Computed values

1. CoVGe (P6_3/mmc), -2.4% biaxial strain in the (0001) plane: LDA strain energy per atom 20.23 meV/atom, mean in-plane stress (negative in compression) -11.54 GPa
2. CuPt-ordered Ga2PAs, +1% biaxial strain in the (0001) plane: PBEsol strain energy per atom 1.955 meV/atom, mean in-plane stress (negative in compression) 1.701 GPa
3. Al3InP2As2 (R3m), +2% biaxial strain in the (0001) plane: GFN1-xTB (tight binding) strain energy per atom 6.836 meV/atom, mean in-plane stress (negative in compression) 2.379 GPa
4. SnGeO4 (Pmmm), +4.5% uniaxial strain along [100], other dimensions held: PBEsol strain energy per atom 26.88 meV/atom, uniaxial normal stress (compression negative) 16.61 GPa
5. Mg5SSe4 (I4/mmm), +0.75% biaxial strain in the (001) plane: PET-OMat-S (machine-learned potential) strain energy per atom 0.922 meV/atom, mean in-plane stress (negative in compression) 0.955 GPa
6. TiZrSnS6 (Cm), +1.6% biaxial strain in the (001) plane, other dimensions held: MACE-MPA-0+D3(BJ) (machine-learned potential) strain energy per atom 4.118 meV/atom, mean in-plane stress (negative in compression) 1.868 GPa
7. Ti3Sr4O10 (I4/mmm), +1.6% biaxial strain in the (110) plane, other dimensions held: r2SCAN strain energy per atom 7.530 meV/atom, mean in-plane stress (negative in compression) 5.716 GPa
8. 2H-WS2 (P63/mmc), +2% biaxial strain in the (0001) plane: GFN1-xTB (tight binding) (remark: doubtful: it relaxed to a cell whose proportions differ from the given one's by over 8%) strain energy per atom 9.774 meV/atom, mean in-plane stress (negative in compression) 4.455 GPa